RhAl(110) slab with Al/Rh termination carrying adsorbed Al(CH3CH(CH2)CH3)F2
functional: RPBE//rev-vdW-DF2
remark: the same calculation in rev-vdW-DF2 missed its lab check on binding energies
G_ads (harmonic), 10 Pa, 200 °C: 0.42 eV
G_ads (harmonic), 10 Pa, 300 °C: 0.71 eV
G_ads (harmonic), 10 Pa, 400 °C: 1.00 eV